Calculated properties

## monoclinic HfO₂(001) slab supported on non-crystalline SiO₂, O atom (bonded to 3 Si at 1.79 to 1.80 Å; 4.9 Å from the defect's centre; 4.7 Å into the amorphous SiO2 from the interface) at an O vacancy (charge +2; 2.0 Å into the amorphous SiO2 from the interface) in a stack
PBEsol ΔSCF on HSE06 geometries results
remark: atoms' shifts narrowly missed their lab check; one small model of the interface; atoms move off their sites; includes this model's interface dipole
core-level O 1s binding-energy shift (relative to the mean line inside the monoclinic HfO2 without the defect): 4.40 eV
initial-state part of the O 1s shift (relative to the mean line inside the monoclinic HfO2 without the defect): 3.20 eV
final-state (screening) part of the O 1s shift (relative to the mean line inside the monoclinic HfO2 without the defect): 1.20 eV